Simulation summary

SiO2(101) surface (α-cristobalite) bearing 4.9 OH/nm² as single silanols, reaction O-Fe(C5H5)* + H2S → O-Fe(SH)* + CpH (co-reactant's ligand exchange; following O-H* + FeCp2 → O-Fe(C5H5)* + CpH; the grafted Fe is bonded to one O and one OH of the surface), 1.63 nm² cell
functional: transition-state theory on HSE06-D3(BJ)//r2SCAN+rVV10
remark: r2SCAN+rVV10 missed its lab check on barriers; the products lie above the transition state
log10(k/s⁻¹) from the adsorbed state at 300 °C: 8.6
log10(k/s⁻¹) from the adsorbed state at 400 °C: 9.2

Ge(111) with a full layer of H, one on each top Ge atom, etch step I(g) → I (on its neighbour Ge), with the surface's Ge-Ge (the named bond) parted, which frees GeI3 (the first reaction of I• near the Ge-Ge back bond of (*Ge)GeI3), 1.25 nm² cell
functional: transition-state theory on HSE06-D3(BJ)//r2SCAN+rVV10 with a ωB97M-V cluster correction
remark: r2SCAN+rVV10 missed its lab check on barriers; a barrierless path may exist; a lower path may exist; another bond may react more easily; semilocal DFT tends to lower or remove radicals' barriers
log10(k/s⁻¹) from the adsorbed state at 25 °C: -4.2
log10(k/s⁻¹) from the adsorbed state at 250 °C: 3.0
log10(k/s⁻¹) from the adsorbed state at 600 °C: 6.9

Si3N4 (amorphous, surface NH2: 4.3 nm⁻², surface NH: 4.3 nm⁻²), etch step (*N)SiF3 + HF(g) + H2O(g) → *NH + H2O(g) + SiF4(g) (HF breaking the last Si-N back bond, with H2O as the proton's relay; once the site has reacted with 2 HF), at the Si that starts bonded to F at 1.58, F at 1.58, F at 1.58 and N at 1.67 Å, whose 1.67 Å bond breaks, 1.16 nm² cell
functional: transition-state theory on rev-vdW-DF2//r2SCAN+rVV10
remark: r2SCAN+rVV10 missed its lab check on barriers; a proton is already shared or passed in the adsorbed state; its edge-sharing tetrahedra may be unusually reactive; one patch of a glass that a learned potential made; one site of one small amorphous model; the surface is metastable, as it has a lower form
log10(k/s⁻¹) for barrier crossing from the adsorbed state at 25 °C: -11.5
log10(k/s⁻¹) for barrier crossing from the adsorbed state at 250 °C: -1.6
log10(k/s⁻¹) for barrier crossing from the adsorbed state at 600 °C: 3.6

Si(110), with one H on each top Si atom, etch step (*Si)SiCl3 → *SiCl + SiCl2(g) (SiCl2 leaving; once the site has reacted with 2 HCl), 1.25 nm² cell
functional: transition-state theory on r2SCAN+rVV10
remark: this method missed its lab check on barriers; a higher saddle may lie on the way; a lower path may exist; other bonds change too
log10 of the first-order rate constant (s⁻¹) for crossing the reaction barrier at 25 °C: -3.0
log10 of the first-order rate constant (s⁻¹) for crossing the reaction barrier at 250 °C: 3.8
log10 of the first-order rate constant (s⁻¹) for crossing the reaction barrier at 600 °C: 7.4